Simulation summary

- IrO(NO₃)₂ (space group C2/c): r2SCAN+rVV10 binding energy E_b between chains 116 meV/Å
- SbI2Cl7 (space group P-1): optB86b-vdW binding energy E_b between chains 107 meV/Å, formation energy of a single chain from the most stable bulk polymorph 152 meV/Å